According to scalar-relativistic r2SCAN, an isolated pair of neutral P and S atoms (lowest electronic state found, spin-unrestricted) has a net number of unpaired spins (1.5 Å apart) of 1, a net number of unpaired spins (1.6 Å apart) of 1 and a net number of unpaired spins (1.8 Å apart) of 1.

According to scalar-relativistic r2SCAN, the isolated neutral H–Lu diatomic system (lowest-energy spin-unrestricted solution found) has a net number of unpaired spins (0.07 Å apart) of 2, a net number of unpaired spins (0.1 Å apart) of 2, a net number of unpaired spins (0.125 Å apart) of 2, a net number of unpaired spins (0.15 Å apart) of 2, a net number of unpaired spins (0.2 Å apart) of 2 and a net number of unpaired spins (0.25 Å apart) of 2.

According to scalar-relativistic Hartree-Fock, the isolated neutral Mn–Lu diatomic system (lowest-energy spin-unrestricted solution found) (remark: unlike r2SCAN's) has a net number of unpaired spins (0.35 Å apart) of 0.00, a net number of unpaired spins (1.2 Å apart) of 2, a net number of unpaired spins (1.3 Å apart) of 2, a net number of unpaired spins (1.4 Å apart) of 4, a net number of unpaired spins (1.5 Å apart) of 4 and a net number of unpaired spins (1.6 Å apart) of 4.

At the scalar-relativistic MP2 level, an isolated pair of neutral Co and Pd atoms (lowest electronic state found, spin-unrestricted) (remark: unlike r2SCAN's) shows a net number of unpaired spins (1.4 Å apart) of 1.

At the scalar-relativistic r2SCAN level, the isolated neutral Ca–Cr diatomic system (lowest-energy spin-unrestricted solution found) shows a net number of unpaired spins (1.6 Å apart) of 4, a net number of unpaired spins (2.2 Å apart) of 6, a net number of unpaired spins (2.4 Å apart) of 6 and a net number of unpaired spins (2.6 Å apart) of 6.

At the scalar-relativistic r2SCAN level, the isolated neutral S–W diatomic system (lowest-energy spin-unrestricted solution found) shows a net number of unpaired spins (1.2 Å apart) of 2 and a net number of unpaired spins (2 Å apart) of 4.

According to scalar-relativistic MP2, the isolated neutral Sn–Ta diatomic system (lowest-energy spin-unrestricted solution found) (remark: unlike r2SCAN's) has a net number of unpaired spins (2.4 Å apart) of 5.

According to scalar-relativistic LDA, the isolated neutral H–Y diatomic system (lowest-energy spin-unrestricted solution found) (remark: unlike r2SCAN's) has a net number of unpaired spins (0.1 Å apart) of 2, a net number of unpaired spins (0.125 Å apart) of 2, a net number of unpaired spins (0.15 Å apart) of 2, a net number of unpaired spins (0.2 Å apart) of 2, a net number of unpaired spins (0.25 Å apart) of 2 and a net number of unpaired spins (0.3 Å apart) of 2.

According to scalar-relativistic r2SCAN, the isolated neutral P–Zr diatomic system (lowest-energy spin-unrestricted solution found) (remark: spin-contaminated, so the true ground state's may differ) has a net number of unpaired spins (1.6 Å apart) of 1.

According to scalar-relativistic r2SCAN, an isolated pair of neutral S and I atoms (lowest electronic state found, spin-unrestricted) has a net number of unpaired spins (0.6 Å apart) of 3, a net number of unpaired spins (0.7 Å apart) of 3, a net number of unpaired spins (0.8 Å apart) of 3, a net number of unpaired spins (0.9 Å apart) of 3, a net number of unpaired spins (1 Å apart) of 1 and a net number of unpaired spins (1.1 Å apart) of 1.

At the scalar-relativistic r2SCAN level, the isolated neutral S–Lu diatomic system (lowest-energy spin-unrestricted solution found) shows a net number of unpaired spins (0.6 Å apart) of 1, a net number of unpaired spins (0.7 Å apart) of 1, a net number of unpaired spins (0.8 Å apart) of 1, a net number of unpaired spins (0.9 Å apart) of 3, a net number of unpaired spins (1 Å apart) of 3 and a net number of unpaired spins (1.1 Å apart) of 3.

According to scalar-relativistic r2SCAN, the isolated neutral He–Y diatomic system (lowest-energy spin-unrestricted solution found) (remark: spin-contaminated, so the true ground state's may differ) has a net number of unpaired spins (3 Å apart) of 1, a net number of unpaired spins (3.25 Å apart) of 1 and a net number of unpaired spins (3.5 Å apart) of 1.